Calculated properties

Within r2SCAN+rVV10, the reaction Ru(tmm)(CO)3 → Ru(tmm)(CO)2* + CO* (Ru(tmm)(CO)3 = tricarbonyl(trimethylenemethane)ruthenium) at a full inhibitor layer of bis(dimethylamino)dimethylsilane (bound by SiMe2(NMe2)2 → SiC6H17N2* + ½ H2; 1.2 per nm²) on pristine Pt(111) (simulation cell cross-section 1.67 nm²) is found to have a net Bader charge of the reacting Pt atom at the TS of -0.02 e, a net Bader charge of the reacting Ru atom at the TS of 0.81 e and a net Bader charge of the reacting C atom at the TS of 0.68 e.